Crystal; System; Theory; Remark; Result
free-standing ZrO2 slab (parent phase: tetragonal P42/nmc, orientation: (101), cation layers: 6); Miller indices referred to the 3.6 × 3.6 × 5.2 Å cell, 2 H2O per face, 2 Gd_Zr + 1 V_O per 45 Å² surface cell, dopants in the middle layers; r²SCAN on r²SCAN+rVV10 geometries; not checked against measurements; energy of solution of bixbyite Gd2O3 with formation of monoclinic ZrO2 -0.052 eV per Gd
a free-standing (111) film of 6 cation layers cut from polar orthorhombic (Pca21) Hf0.5Zr0.5O2; polar axis c, Hf and Zr in alternate planes, with 1 × (OH⁻ added on the positive face and H⁺ added on the negative face), doped with 2 Gd for Hf and 1 O vacancy per 45 Å² cell, dopants in the outermost cation layer at the polarization's negative face; PBEsol on r²SCAN+rVV10 geometries; "not checked against measurements; includes a lasting rearrangement of the host"; energy of solution of bixbyite Gd2O3 with formation of monoclinic HfO2 -0.527 eV per Gd